DFT results

[LDA] tantalum palladium sulfide Ta2PdS6 (C2/m), nanosheet, 2-layer slab: density of states within about 0.2 eV of the Fermi level = 0.156 states/eV per atom
[PBE+D3(BJ)] TiSeTe (P3m1), sheet, 1 layer: density of states within about 0.2 eV of the Fermi level = 0.448 states/eV per atom
[WC] hexagonal yttrium disilicide: density of states within about 0.2 eV of the Fermi level = 0.614 states/eV per atom
[vdW-DF] intermetallic WFe2Al (Fm-3m) (remark: not the ground state): density of states within about 0.2 eV of the Fermi level = 0.802 states/eV per atom, mean Fermi velocity = 1.823 10⁵ m/s, spin polarisation near the Fermi level = 90.04 %, largest spin moment on one atom = 0.511 μB
[PW91] intermetallic NiCu2 (Immm) (remark: doubtful): density of states within about 0.2 eV of the Fermi level = 0.556 states/eV per atom
[PBEsol] CrB-type vanadium monoboride (001) surface, d_slab = 8.9 Å: density of states within about 0.2 eV of the Fermi level = 0.465 states/eV per atom
[PBEsol] intermetallic Ni2AuSn (001) surface (Cmcm), d_slab = 6.4 Å: density of states within about 0.2 eV of the Fermi level = 0.662 states/eV per atom
[r2SCAN] hafnium germanide Hf3Ge2 (P4/mbm), (100) slab, d_slab = 7.1 Å: density of states within about 0.2 eV of the Fermi level = 0.977 states/eV per atom
[PBEsol] Mn2InB2 (Cmmm): density of states within about 0.2 eV of the Fermi level = 0.728 states/eV per atom
[RPBE] 1T-palladium ditelluride (10-10) surface, d_slab = 7.1 Å: density of states within about 0.2 eV of the Fermi level = 0.248 states/eV per atom
[WC] intermetallic TiAl2 (010) surface (Cmmm), d_slab = 6.0 Å: density of states within about 0.2 eV of the Fermi level = 0.430 states/eV per atom
[PBE] hexagonal diamond Sn (P63/mmc) (remark: doubtful): density of states within about 0.2 eV of the Fermi level = 0.054 states/eV per atom
[PW91] intermetallic IrCo2Al (010) surface (Immm), d_slab = 8.2 Å: density of states within about 0.2 eV of the Fermi level = 1.053 states/eV per atom, spin polarisation near the Fermi level = -47.58 %, largest spin moment on one atom = 1.666 μB
[r2SCAN] PtAgCu2 (Pmm2), (110) surface, 6.6 Å film (remark: doubtful): density of states within about 0.2 eV of the Fermi level = 0.360 states/eV per atom
[PBEsol] scandium tantalum carbide ScTaC2 (R-3m), (11-20) slab, d_slab = 9.5 Å: density of states within about 0.2 eV of the Fermi level = 0.287 states/eV per atom
[PBEsol] intermetallic Ni3In2Bi2 (C2/m): density of states within about 0.2 eV of the Fermi level = 0.530 states/eV per atom
[PBE] alpha-molybdenum disilicide: density of states within about 0.2 eV of the Fermi level = 0.078 states/eV per atom
[r2SCAN] tantalum niobium phosphide TaNb5P6 (Imm2), (010) slab, d_slab = 5.0 Å: density of states within about 0.2 eV of the Fermi level = 0.837 states/eV per atom
[PBE] WGeSi, (001) film, about 12 Å thick ({110} on the underlying tetragonal axes), with Hf for the outermost Ge: density of states within about 0.2 eV of the Fermi level = 0.913 states/eV per atom
[r2SCAN] ordered Zr0.5Hf0.5N (P4/mmm): density of states within about 0.2 eV of the Fermi level = 0.299 states/eV per atom, mean Fermi velocity = 10.54 10⁵ m/s
[PW91] intermetallic Li2MgTl (110) surface (Fm-3m), d_slab = 4.7 Å: density of states within about 0.2 eV of the Fermi level = 0.470 states/eV per atom
[optB88-vdW] CSi3 (11-20) surface (P3m1), d_slab = 10.1 Å: density of states within about 0.2 eV of the Fermi level = 0.128 states/eV per atom
[WC] cobalt nickel boride CoNiB2 (Amm2): density of states within about 0.2 eV of the Fermi level = 0.525 states/eV per atom, mean Fermi velocity = 3.234 10⁵ m/s
[PBE] barium bismuth antimonide Ba2BiSb2 (Immm), (001) slab, d_slab = 15.0 Å: density of states within about 0.2 eV of the Fermi level = 0.500 states/eV per atom
[r2SCAN] niobium digermanide (0001) surface (P6_222), d_slab = 6.8 Å: density of states within about 0.2 eV of the Fermi level = 0.951 states/eV per atom
[RPBE] SnSi (I-4m2), (100) surface, 10.7 Å film: density of states within about 0.2 eV of the Fermi level = 0.442 states/eV per atom
[LDA] intermetallic AgInSn (11-20) surface (P3m1), d_slab = 3.5 Å: density of states within about 0.2 eV of the Fermi level = 0.771 states/eV per atom
[LDA] intermetallic IrRhAl2 (110) surface (P4/mmm), d_slab = 10.5 Å: density of states within about 0.2 eV of the Fermi level = 0.382 states/eV per atom
[PBE] L10 NiPt (110) surface, d_slab = 11.5 Å: density of states within about 0.2 eV of the Fermi level = 1.529 states/eV per atom, spin polarisation near the Fermi level = -57.47 %, largest spin moment on one atom = 0.779 μB
[PBEsol] intermetallic RuPb2 (P4_2/mnm) (remark: doubtful): density of states within about 0.2 eV of the Fermi level = 0.355 states/eV per atom
[LDA] intermetallic PtPdNi2 (Pmmm): density of states within about 0.2 eV of the Fermi level = 1.734 states/eV per atom, spin polarisation near the Fermi level = -53.52 %, largest spin moment on one atom = 0.692 μB
[r2SCAN] B1 aluminum arsenide (001) surface, d_slab = 15.9 Å: density of states within about 0.2 eV of the Fermi level = 0.379 states/eV per atom